With HSE06 ΔSCF on r²SCAN+rVV10 geometries, we obtain for a C atom (in C6H18N3Ti; bonded to 3 H and N; one of 6 alike) of the adsorbed product of the step O-H* + Ti(NMe2)4 → O-Ti(NMe2)3* + HNMe2 on amorphous InGaZnO4 with 6.9 OH per nm² (coverage 0.86 per nm²) (remark: not checked against measurements; one small patch, and a learned potential made the glass; the surface is metastable, as it has a lower form; the product may have lower forms) a C 1s core-level shift vs. C bonded to 3 H and N in gas-phase Ti(NMe2)4, averaged over 8 such atoms of -0.57 eV.

Calculations on aluminum interstitial in amorphous Ge2As3Se5 (midgap Fermi level) with DD-PBE0 on r²SCAN geometries (remark: not checked against measurements; a learned potential made the glass; the guest binds to a flaw of the glass in some cells) yield a thermodynamically stable charge state of 1 e.

Calculations on Bi on Hf's site in HfSiO4 (I41/amd) (net spin 0 μB at charge +1 and 1 μB at charge 0) with r2SCAN meta-GGA yield a mass-weighted lattice relaxation ΔQ between the +1 and 0 charge states of 1.40 amu^½ Å and a largest shift in atomic position between the relaxed +1 and 0 charge states of 0.08 Å.

With ωB97M-V//ωB97X-D3(BJ), we obtain for gaseous Mn(OH)(acac) (name: (acetylacetonato)(hydroxo)manganese) (remark: spin-contaminated) a ΔE for anion relaxation from the neutral equilibrium structure of -0.24 eV.

Calculations on a Ga atom (neighbours O at 1.80, 1.84, 1.87 and 1.94 Å; nearest metal Ga at 2.80 Å; 3.7 Å from the defect) at interstitial H (charge +1; as a hydroxyl; nearest metals Ga at 2.5 Å, In at 2.7 Å, In at 2.8 Å, Ga at 3.1 Å and In at 3.1 Å) in amorphous ternary oxide containing indium and gallium in a mole ratio of 2 to 1 with r2SCAN meta-GGA (remark: not checked against measurements; a learned potential made the glass; includes a lasting rearrangement of the glass; without the cell's charged background, about 0.2 eV higher per unit of positive charge; with the core hole its sign may differ) yield an initial-state ΔBE(Ga 1s) vs. the Ga mean in the defect-free film of 0.08 eV and a defect-induced initial-state shift in the Ga 1s binding energy of the same atom of 0.19 eV.

Calculations on a Si-on-Al substitution complexed with a Ge-on-Al substitution in w-AlN (charge -1, spin 1/2, about Cs symmetry, nucleus: Al with 4 N at 1.87 to 1.92 Å, 2.86 Å from the atom with the most spin, mean of 2 alike) with DD-PBE0 on HSE06 geometries (remark: this charge is never the stable one) yield a ²⁷Al quadrupolar coupling constant of -2.88 MHz and a N↑ − N↓ in the atom's Voronoi cell of 0.056 electrons.

Calculations on interstitial H inside the layer in free-standing monolayer 1T-HfSe2 with HSE06 hybrid DFT (remark: the same atoms are lower as another defect; a carrier spreads over the cell; such sites, shapes and spins missed their lab check) yield a net magnetic moment from spin at q = 0 of 1 μ_B, a separation between the H atom and its closest neighbour, Hf, for q = 0 of 2.06 Å and a Bader charge on H (q = 0) of -0.53 e.

Calculations on Be+Zr co-substituted GaN in the zinc blende structure (cation site fractions: Be 4.17%, Zr 4.17%) (fully relaxed, single Ga44Be2Zr2N48 SQS) with r2SCAN meta-GGA (remark: not checked against measurements) yield an E − Ewz of 25.8 meV per formula unit.

With RPBE//rev-vdW-DF2, we obtain for MoO(PhEt) adsorbed on Mo(321) precovered with 13.2 O per nm² (1.67 nm² cell, PhEt: ethylbenzene) (remark: the same calculation in rev-vdW-DF2 missed its lab check on clean surfaces; the layer has a lower arrangement that the search missed) an energy of formation from Mo(s), CH4(g), H2O(g) and H2(g) of 7.97 eV.

Calculations on a C atom (bonded to O and 2 C) of intact adsorbed hexafluoroacetylacetone (enol) on hydroxylated m-HfO2(-111) with 2.3 terminal OH, 2.3 bridging OH and 2.3 H2O per nm² (coverage 0.76 × 10¹⁴ cm⁻²) with HSE06 ΔSCF on r²SCAN+rVV10 geometries (remark: not checked against measurements; at best metastable, as a reacted form is lower; a bond of the surface opens) yield a C 1s core-level shift vs. gas-phase hexafluoroacetylacetone (reference C bonded to O and 2 C, 1.23, 1.43 and 1.54 Å from its non-H neighbours) of -2.57 eV.

Calculations on monolayer Pb2SeTe in the SnS structure, Pb and Se on top, Pb and Te at the bottom (structural relaxation initialized in a polar state) with DFT (PBEsol) (remark: not checked against measurements) yield a VBM relative to the vacuum level above of -4.345 eV and a CB edge position vs. top vacuum level of -3.420 eV.

With ωB97X-D3(BJ), we obtain for the gas-phase ligand exchange WHCl4 + SiH4 → WH2Cl3 + SiH3Cl (remark: a structure keeps a stray imaginary mode) a newly formed W–H bond distance in product 1 of 1.67 Å, a Mayer bond order of the new W-H bond in the first product of 0.92 and a Hirshfeld charge of W in the first product of 0.44 e.